Simulation summary

GLLB-SC run on zinc fluoride (ZnF2) (P6_222) finished: hole mass (harmonic mean over directions) = 2.238 m_e
DFT (r2SCAN) run on zinc-blende GaP (F-43m), (110) surface, 7.8 Å film (remark: doubtful: it includes the strain energy of another functional's geometry) finished: surface energy = 0.89 J/m² [measured: surface energy = 1.9 J/m² (zinc-blende, (110) face)]
DFT-PBE run on disilicon carbide (Si2C) (Imm2), neutral Si vacancy defect (next to 2 C), 30-atom cell finished: largest shift of a host atom = 0.528 Å
MACE-MPA-0 (machine-learned potential) run on CoRu3Si8 (Pm-3m) (remark: doubtful: the cell and its end members may not have kept one structure) finished: energy of mixing from CoSi2 and RuSi2 in the Fm-3m structure = -3.079 meV/atom
DFT-PBEsol run on thortveitite-type indium disilicate, neutral Si vacancy defect, 33-atom cell finished: net spin moment of the cell = 4 μB, largest spin moment on one atom = 0.853 μB
WC run on alpha-cristobalite-like CO2 (P41212), (001) surface, 9.9 Å film finished: surface energy = -0.15 J/m²
DFT-PBE run on TiVC2(10-10) slab (R-3m), 3.5 Å film finished: mean distance to the nearest neighbour = 1.983 Å, distance between the film's outermost nuclei = 2.259 Å, shortest distance between two atoms = 1.935 Å
r2SCAN+D3(BJ) run on InGaSSe (R3m), 2D form, 2 layers (remark: doubtful) finished: ionization potential = 6.44 eV
DFT-PBEsol run on Ge3Si5 (Amm2), neutral Ge vacancy (site 1 of 2), under +4.5% of biaxial strain in the (001) plane, 32-atom cell finished: mean outward shift of the defect site's first shell of neighbours = -0.231 Å, largest shift of a host atom = 0.299 Å
PBE+D3(BJ) run on InGaSe2 (Pmn2_1) finished: volume = 26.8 Å³ per atom
PET-OMat-S (machine-learned potential) run on tetragonal zirconia(1 0 0) slab, 7.2 Å film finished: surface energy = 0.91 J/m² [measured: ZrO2 (tetragonal, P42/nmc): mean surface energy = 0.9 J/m² (powder, nanostructure, surface enthalpy, nanocrystalline, area from XRD crystallite size, oxide melt solution calorimetry)]
hybrid DFT (HSE06) run on Mg4TeSe3 (R3m) finished: calculated band gap = 2.37 eV